DFT results

When Ca2TaMoO6 (C2/m) is calculated with r2SCAN+U, the magnetization M is 0.0 μ_B/atom.
We ran r²SCAN on Y3Ni4B4C3 (I4/mmm) and found that its compression modulus is 179 GPa.
When Sc6CS2 (P21/c) is calculated with r²SCAN, the saturation magnetization is 0.047 T and the DOS spin polarization at EF is 0.0 %.
We ran r²SCAN on Y8In2Ga (C2/m) and found that its magnetization M is 0.1 μ_B/atom.